Crystal & Space group & Case & Method & Work function Φ [eV] \\
\hline
hexagonal Al₂IrTa₃ (0001) & P6/mmm, No. 191 & - & r2SCAN & 3.70 \\
TaMoN2 & P-6m2 & (0001) surface & r2SCAN & 5.76 \\
tetragonal Bi₄Na₅S₉ (001) & I4/mmm, No. 139 & - & r2SCAN+rVV10 & 5.11 \\
orthorhombic TiLaN₂ (001) & Pmmn, No. 59 & - & r2SCAN & 2.16 \\
trigonal Ga₆CuRh₃ (112̄0) & P3m1, No. 156 & - & r2SCAN & 4.75 \\
Lu3Ag2Zn2 & I4/mmm & (001) surface & r2SCAN & 4.15 \\
Ga2Hf5N3 & R-3m & (01-15) surface & r2SCAN & 3.62 \\
tetragonal NiFeSi₄ (101) & P4/mmm, No. 123 & treated as non-magnetic & r2SCAN & 5.20 \\
Co2B & I4/mcm & (112) surface & r2SCAN & 4.46 \\
tetragonal Ir₂OsTi₂Ge₂ (102) & I4̄2d, No. 122 & - & r2SCAN & 4.37 \\
tetragonal Ga₆PtRb (101) & P4/mmm, No. 123 & - & r2SCAN & 2.97 \\
TaNiB & Pnma & (210) surface, no spin & r2SCAN & 4.62 \\